First-principles data

At the DD-PBE0 level, the O vacancy diffusing along the (-101) twin boundary of m-HfO2 (charge state q = 0) (remark: the same calculation in r2SCAN missed its lab check) shows a diffusion barrier along [-10-1] of 1.98 eV. At the DFT (r2SCAN) level, an V atom inserted into amorphous Ta4N (largest interstitial voids as initial sites, relaxed, arithmetic mean over sites) (remark: not checked against measurements; a learned potential made the glass) shows a solution energy referenced to bulk V of -0.07 eV. According to PW6B95-D3(BJ)//ωB97X-D3(BJ), the gas-phase reaction between WO2Cl2 and SiHCl yielding the insertion product WO2(SiHCl2)Cl (remark: the same calculation in ωB97M-V missed its lab check on transition metals' reaction enthalpies) has a H(products) − H(reactants) at 298 K of -162.2 kJ mol⁻¹. According to DFT (r2SCAN), a defect pair of a carbon substitutional on silicon and the nitrogen vacancy in β-Si3N4 (on N bonded to 3 Si at 1.73 Å on average, magnetization 1 μB per cell at charge 0 and 0 μB per cell at charge -1, not the lowest-energy form at charge -1) (remark: such values missed their lab check) has an E_rel (q = 0, from the q = -1 geometry) of 1.64 eV, a Huang–Rhys factor S for relaxation in charge state 0 from the geometry of charge state -1 of 37, an effective phonon energy ħΩ in charge state 0, along the 0/-1 configuration coordinate of 40 meV, an E_rel (q = -1, from the q = 0 geometry) of 1.19 eV, a Huang–Rhys factor S for relaxation in charge state -1 from the geometry of charge state 0 of 25 and an effective phonon energy ħΩ in charge state -1, along the 0/-1 configuration coordinate of 42 meV. According to DFT-PBEsol, Nb2/Ti(0001) (minimum-energy configuration found, non-reacted with the surface) (remark: the same calculation in r2SCAN+rVV10 missed its lab check; includes a change of the slab's own moment; the program warned about an electronic state; the slab's magnetism may be an artefact) has an Eb/n relative to isolated adatoms (positive = attractive) of 0.54 eV, an E_(N−1) + E1 − EN (adsorbed clusters and isolated adatom) of 1.07 eV, a formation energy per atom relative to the bulk metal of 1.05 eV and an energy released per atom on forming the adsorbed cluster from free gas-phase atoms (positive if exothermic) of 6.65 eV. At the optB88-vdW//rev-vdW-DF2 level, the reaction AlH(CH3)2* → Al(CH3)2* + H* on Al/Rh-terminated RhAl(110) precovered with 5.9 Cl per nm² (1.01 nm² cell) (remark: the same calculation in rev-vdW-DF2 missed its lab check on clean surfaces' barriers; the layer rearranges into a higher form than its reference, and a lower one may exist; the clean surface's value is doubtful) shows a transition-state destabilization relative to the clean surface, both energies referenced to the gas (positive = less stable) of 0.26 eV. According to harmonic transition-state theory on r2SCAN+rVV10//rev-vdW-DF2, Hf(NH)F* → Hf(HF)N* on Hf/N-terminated HfN(100) (remark: the same calculation in rev-vdW-DF2 missed its lab check on barriers; probably too high; no saddle, and the path may rise further; a reactant or product has no intact minimum) has a decadic logarithm of the forward rate coefficient in s⁻¹ at 200 °C of -20.0, a decadic logarithm of the forward rate coefficient in s⁻¹ at 300 °C of -13.9 and a decadic logarithm of the forward rate coefficient in s⁻¹ at 400 °C of -9.7. According to DFT (r2SCAN), the 12 non-hydroxyl O atoms (those within 4 Å of the defect) at interstitial H (charge -1; as a hydroxyl; nearest metals Zn at 2.5 Å, Zn at 2.5 Å, In at 2.7 Å, In at 2.9 Å and Zn at 3.0 Å) in amorphous InZnO_x (In/Zn = 1/2) (remark: not checked against measurements; a learned potential made the glass; it may ionize in a larger cell; metals trap two of the electrons, and in HSE06 such forms are almost never as stable as charge +1; includes a lasting rearrangement of the glass; without the cell's charged background, about 0.2 eV higher per unit of positive charge) has an average initial-state O 1s BE shift vs. the same atoms in the defect-free cell of -0.17 eV. According to hybrid DFT (HSE06), a defect pair of a silver substitutional on zinc and a lithium substitutional on zinc in ZnO (charge -1, spin 1/2, about Cs symmetry, nucleus: Zn with 4 O at 1.94 to 1.99 Å, 3.0 Å from the atom with the most spin, mean of 2 alike) has a quadrupole coupling constant of ⁶⁷Zn of -9.26 MHz, a quadrupolar asymmetry parameter ηQ of 0.50, a ∫(ρ↑ − ρ↓) dV over the atom's Voronoi cell of 0.003 electrons, an integrated s spin density inside the atomic PAW sphere of -0.001 electrons, a p-projected spin magnetization within the atom's PAW sphere of -0.001 electrons and a d-projected spin magnetization within the atom's PAW sphere of 0.004 electrons. According to PBEsol on HSE06 geometries, Hf on Al's site next to interstitial N in wurtzite AlN (P63mc) (charge +1, spin 1/2, about C1 symmetry, nucleus: N with 1 N at 1.34 Å, 2 Al at 1.86 to 1.93 Å and 1 Hf at 2.14 Å, part of the defect, 1.34 Å from the atom with the most spin) has an isotropic part of the nitrogen-14 hyperfine tensor of 4.37 MHz, a dipolar hyperfine coupling T of ¹⁴N (A∥ = A_iso + 2T) of 15.1 MHz, a CQ(¹⁴N) of -3.03 MHz and a ∫(ρ↑ − ρ↓) dV over the atom's Voronoi cell of 0.266 electrons. At the r2SCAN ΔSCF on HSE06 geometries level, an O atom (bonded to 3 Zn at 1.97 to 2.00 Å and 1 In at 2.27 Å; 4.6 Å from the defect's centre; 3.3 Å into the amorphous InGaZn4O7 from the interface) at an O vacancy with added N (charge +1; 0.2 Å into the amorphous HfO2 from the interface) in a stack of amorphous HfO2 on amorphous InGaZn4O7 (remark: atoms' shifts narrowly missed their lab check; one small model of the interface) shows an O 1s binding energy shift relative to the average inside the defect-free amorphous InGaZn4O7 of -0.13 eV. At the DFT (r2SCAN) level, S replacing Ni at the coincident-site interface formed by Si-terminated NiSi2(111) and Si-terminated 3C-SiC(111) (A = 1.13 nm² per solute, coincidence lattice of 9:13 surface meshes, azimuthal rotation 13.9°, SiC strained by 2.9% and 2.9%) (remark: this method missed its lab check; an idealized interface, with no sites tried inside the SiC; the conductor would break within itself first; includes a transfer of charge that parted faces wouldn't have) shows a Rice-Wang change in work of separation per solute atom, solute on the SiC fracture surface (negative if embrittling) of -2.27 eV and a change in ideal work of separation per unit area on solute segregation, solute remaining on the SiC surface of -0.32 J m-2.